With r²SCAN+rVV10, we obtain for the (101) surface of Ca1 S4 Sb2 (Pnma, No. 62) (remark: perhaps lowered by a distortion) a surface formation energy of 0.5 J/m2.
With DFT-r2SCAN, we obtain for the (2-10) surface of La1 Na1 Pb2 Se5 Sn1 (P1, No. 1) a surface formation energy of 0.3 J/m2.
With DFT-r2SCAN, we obtain for the (101) surface of calcium zinc silicide (CaZn9Si2) (I41/amd, No. 141) a surface formation energy of 0.7 J/m2.
With DFT-r2SCAN, we obtain for the (100) surface of spinel MgAl2S4 (remark: may be polar) a surface formation energy of 0.9 J/m2.
Calculations on the (510) surface of Sc-Zr-Au compound Sc4ZrAu5 (C2/m, No. 12) with DFT-r2SCAN yield a surface formation energy of 1.2 J/m2.
Calculations on the (210) surface of O2 Te1 (Pbcn, No. 60) with DFT-r2SCAN yield a surface formation energy of 0.2 J/m2.
Calculations on the (10-10) surface of rubidium barium antimonide (RbBaSb) (P63/mmc, No. 194) with DFT-r2SCAN yield a surface formation energy of 0.4 J/m2.
With r²SCAN+rVV10, we obtain for the (105) surface of NaPrSnSe3 (Imm2) a surface formation energy of 0.4 J/m2.
With r²SCAN+rVV10, we obtain for the (100) surface of Cl1 F1 O2 Sb2 (Pc, No. 7) a surface formation energy of 0.2 J/m2.
With r²SCAN+rVV10, we obtain for the (21-2) surface of cesium cadmium telluride (CsCdTe2) (P21/c, No. 14) (remark: perhaps lowered by a distortion) a surface formation energy of 0.2 J/m2.
With DFT-r2SCAN, we obtain for the (10-11) surface of In3AlF6 (R-3) (remark: perhaps lowered by a distortion) a surface formation energy of 0.2 J/m2.
Calculations on the (401) surface of Sb2 Te3 (C2/m, No. 12) with r²SCAN+rVV10 yield a surface formation energy of 0.2 J/m2.